Calculated properties

| compound | space group | method | ρλ along the worst axis [×10⁻¹⁶ Ω m²] |
|---|---|---|---|
| YMg14Hf | Amm2, #38 | r2SCAN meta-GGA | 34.5 |
| LaPdPt4 | P-6m2, #187 | r2SCAN meta-GGA | 16.3 |